Computed values

crystal	symmetry	system	theory	result
In6TeSe2S3	Cm	sheet, 2 layers	r2SCAN+D3(BJ)	calculated minimum direct band gap 1.491 eV
CoCu	No. 166	(11-20) surface plane, 3.7 Å thin film	PBE	net spin moment 0.90 μ_B/atom